MgF2(110) slab, ligand transfer F* + SiCl4 → Cl* + SiFCl3, which hands Cl to a top Mg atom (originally bonded to 5 F), in-plane supercell area: 1.58 nm2 by r²SCAN+rVV10 (remark: not checked against measurements) → adsorption energy E_ads prior to reaction, with negative values for exothermic adsorption -0.73 eV, energy of reaction from the isolated reactants to the adsorbed products, without desorption -0.42 eV
B at the C site with added H near the interface between SiO2 and 4H-SiC(11-20), site 2.2 Å into 4H-SiC from slab interface 1 by r2SCAN (remark: one site in one model; not checked against measurements) → E_bind(H) w.r.t. H_i 6.8 Å into 4H-SiC, positive if bound, E_F = E_midgap of 4H-SiC 2.57 eV, binding energy (positive if bound) relative to interstitial H 6.8 Å into the 4H-SiC, Fermi level at the CBM of 4H-SiC 0.16 eV
a-InGaZnO (In:Ga:Zn = 1:1:2), O atom (bonded to 1 Ga and 2 Zn; 3.23 Å from the defect) at an O vacancy holding one H (charge -1; as H on metal; the missing O was bonded to 1 Ga and 2 Zn; nearest metals Zn at 1.6 Å, Ga at 1.7 Å, Zn at 2.1 Å, Zn at 3.2 Å and Ga at 3.3 Å) by LAK on r²SCAN geometries (remark: such values missed their lab check; a learned potential made the glass; it may ionize in a larger cell; metals trap two of the electrons, and in HSE06 such forms are almost never as stable as charge +1) → ¹⁷O C_Q 4.33 MHz
clean C54 TiSi2(001) surface, C atom (bonded to 3 F, and to Si of the surface) of intact adsorbed CF3, surface coverage 0.64 nm⁻² by r²SCAN ΔSCF on r²SCAN+rVV10 geometries (remark: not checked against measurements; the thin slab distorts; the surface is metastable, as it has a lower form) → work-function-corrected C 1s binding energy shift vs. C with 4 bonded H neighbours in CH4 vapour (Φ of the adsorbate-free surface added) 3.64 eV, initial-state C 1s binding energy shift (vs. C bound to 4 H in gaseous CH4, work function of the adsorbate-free surface added) 6.95 eV, final-state (FS) term of the C 1s CLS (ref. C bound to 4 H in CH4 gas, adsorbate-free surface WF added) -3.31 eV